Simulation summary

## otherwise H-terminated Si(001)-2×1, band of the twist of SiH2 bonded to two Si (mixed with the rock of SiH3 bonded to Si; wag of SiH2 bonded to two Si; one mode per cell) at the reacting site after the step Si2H6(g) → Si2H5* + H* (at the two atoms of one dimer (bare Si and bare Si)), 2.4 nm² cell
PBEsol results
remark: not checked against measurements; the product may have lower forms
out-of-plane IR intensity per cell: 6.5 km/mol

## α-cristobalite SiO2(101) with 4.9 single silanols per nm², band of the Si-O stretch of OH bonded to Si (mixed with the motion of the slab's own bonds; one mode per cell) at the reacting site after the step O-HfCl3* + NH3 → O-HfCl2(NH2)* + HCl (earlier: HfCl4 binds at O-H and loses Cl as HCl), 1.6 nm² cell
PBEsol results
remark: not checked against measurements; the product may have lower forms; rough, from few k-points
I_IR per cell (in-plane, x + y): 140 km/mol

## β-Si3N4(0001) with 6.0 NH2 and 6.0 NH per nm², band of the symmetric N-H stretch of NH2 bonded to Si (one mode per cell) at the reacting site before the step N-HfCl3* + NH3 → N-HfCl2(NH2)* + HCl (earlier: HfCl4 binds at N-H and loses Cl as HCl), 1.5 nm² cell
PBEsol results
remark: not checked against measurements
out-of-plane IR intensity per cell: 4.2 km/mol